Simulation summary

At the PBEsol level, substitutional Ag on the Y site in rock salt yttrium mononitride (site fraction 1/16) (remark: doubtful) shows a M$_{tot}$ per cell of 0.206 Bohr magnetons and a maximum site-projected spin moment of 0.029 Bohr magnetons.